Formula & Space group & System & experiment & Theory & Remark & Result \\
\hline
SnZn2SeTe2 & P3m1 & - & - & PET-OMat-S (machine-learned potential) & doubtful: it includes the strain energy of another functional's geometry & formation energy per atom -0.3 eV/atom \\
PtIrSi & F-43m & with the lattice vectors of PtNiSi & - & PBE & - & theoretical bandgap energy 0.0 eV \\
ordered Hf0.5Ti0.5N & P-6m2 & - & - & r2SCAN & doubtful & mean magnitude of the group velocity on the Fermi surface 4.028 10⁵ m/s \\
Ti2CN & R-3m & - & - & LDA & - & density of states N(E) averaged over approximately E_F ± 0.2 eV 0.344 states/eV per atom \\
La3CeO4 & Amm2 & at p = 15 GPa & - & PBE & - & total magnetic moment per atom 0.6 μ_B/atom \\
Ti3VB4 & Pm & +2% isotropic strain within the (001) plane & - & PBE & - & theoretical bandgap energy 0.0 eV \\
VN & P-6m2 & with the lattice vectors of NbN & unstrained VN (NaCl type, Fm-3m): band gap 0 eV (a metal, no gap) & r2SCAN & - & theoretical bandgap energy 0.0 eV \\
Pb3SO6 & P2_1/m & - & - & r2SCAN+rVV10 & - & theoretical bandgap energy 3.2 eV \\
Hf4CN2 & Cmme & at p = 2.5 GPa & - & r2SCAN & - & density of states N(E) averaged over approximately E_F ± 0.4 eV 0.451 states/eV per atom \\
Zr2TiO6 & P-3m1 & - & - & PBE & - & hole effective mass (harmonic mean over directions) 0.722 mₑ \\
ordered In0.4Al0.4Ga0.2Sb & C2 & - & - & PET-OMat-S (machine-learned potential) & - & average volume per atom 33 Å^3/atom \\
ordered CuAl0.5Ga0.5O2 & P-3m1 & - & - & PBE & - & bulk modulus B_0 163 GPa \\
Pb2SnTiO6 & I4/m & +1% isotropic strain within the (100) plane & - & PET-MAD-S 1.6 (machine-learned potential) & - & average volume per atom 13 Å^3/atom \\
TiMo2NbSi4 & Pmm2 & - & - & WC & - & density of states N(E) averaged over approximately E_F ± 0.2 eV 0.520 states/eV per atom \\
t-HfO2 & - & under uniaxial strain of +2% in the [001] direction & - & PET-OMat-S (machine-learned potential) & - & strain energy per atom 3.445 meV per atom; uniaxial stress (tension positive) 4.675 GPa \\
Ti2CSn MAX phase & P63/mmc & +1.6% biaxial strain in the (0001) plane & - & LDA & - & density of states N(E) averaged over approximately E_F ± 0.2 eV 0.449 states/eV per atom; strain energy per atom 6.289 meV per atom; half-trace of the in-plane stress tensor (compression negative) 5.179 GPa \\